crystal & symmetry & system & measured & method & remark & result \\
\hline
tetrataenite (NiFe) & - & - & Fe0.5Ni0.5 (alloy, Fm-3m): ordered moment 2.6 μB (for Fe, neutron diffraction and magnetometry) & PBEsol & - & electronic density of states near the Fermi level (within about 0.4 eV) 0.841 states/eV per atom; spin polarisation in the vicinity of the Fermi level -19.72 %; largest atomic spin magnetic moment 2.543 μB \\
Pb$_{9}$Cd$_{3}$SeS$_{5}$Te$_{6}$ & Cm, #8 & - & - & PET-OMAD-S (machine-learned potential) & - & shear sound speed (polycrystalline) 1.605 km/s; θ$_{D}$ from elastic constants 176.1 K \\
Mg$_{2}$Cu$_{3}$Ag & R$\bar{3}$m, #166 & neutral $\mathrm{Vac_{Mg}}$ defect, 24-atom cell & - & LDA & - & average outward movement of the atoms coordinating the defect site -0.023 Å; maximum host-atom displacement Δr$_{max}$ 0.325 Å \\
GaAlNAs & R3m, #160 & - & - & PBE+D3 & doubtful: it includes the strain energy of another functional's geometry & E$_{f}$ -0.30 eV atom⁻¹ \\
NbWSe2Te2 & P-6m2 & Ta substituting for W, 25% Ta & - & rev-vdW-DF2 & doubtful & electronic density of states near the Fermi level (within about 0.4 eV) 0.551 states/eV per atom \\
Fe$_{3}$Ge & - & (111)-oriented slab, about 8 Å thick, with Ni for the outermost Fe & - & PBE & - & total magnetic moment per atom 0.91 μ_B/atom \\
CuSe & P4/nmm, #129 & 2D sheet, 4 layers & - & PBE+D3(BJ) & - & average distance from each atom to its closest neighbor 2.427 Å; distance between the outermost atomic planes 18.97 Å; average spacing between adjacent layers 5.272 Å \\
AlAs & - & (110) face, 14.1 Å film & AlAs (F-43m): electron affinity 3.5 eV (approximate value) & HSE06@PBE & - & conduction band minimum below the vacuum level 4.28 eV \\
Pt$_{2}$HgSe$_{3}$ & P$\bar{3}$m1, #164 & $\mathrm{Li_{Pt}}$ defect (4-fold site), 1 in 12 & - & LDA & - & ΔE$_{sub}$ 0.20 eV \\
α-Ga$_{2}$O$_{3}$ & - & - & band gap 5.1 eV (α, corundum) & PBE0 & - & computed bandgap energy 5.27 eV \\
MgGeO$_{2}$ & P2$_{1}$/m, #11 & - & - & HSE06@PBE & - & computed bandgap energy 3.34 eV \\
4H-CdI$_{2}$ & - & 2D sheet, 1 layer & - & LDA & - & ionization potential 6.36 eV \\
antiferrodistortive SrTiO$_{3}$ & - & (100) face, 8.3 Å film & - & PBE & - & surface energy γ 0.93 J m⁻² \\
Al$_{3}$As$_{2}$PO$_{12}$ & C2, #5 & - & - & PBEsol & - & mean interatomic distance between arsenic and its 4 nearest neighbouring atoms 1.706 Å; mean interatomic distance between phosphorus and its 4 nearest neighbouring atoms 1.538 Å \\
In$_{2}$GaAsSb$_{2}$ & P3m1, #156 & - & - & PBE & doubtful & C44 20.77 GPa; VRH Poisson's ratio 0.323; empirical Vickers hardness estimate 2.634 GPa; longitudinal wave velocity of the polycrystalline aggregate 3.523 km/s; shear sound speed (polycrystalline) 1.801 km/s; θ$_{D}$ from elastic constants 189.6 K \\
ordered PtGe$_{0.5}$Si$_{0.5}$ & Pmn2$_{1}$, #31 & (100) face, 5.4 Å film & - & PBEsol & - & electronic density of states near the Fermi level (within about 0.2 eV) 0.468 states/eV per atom \\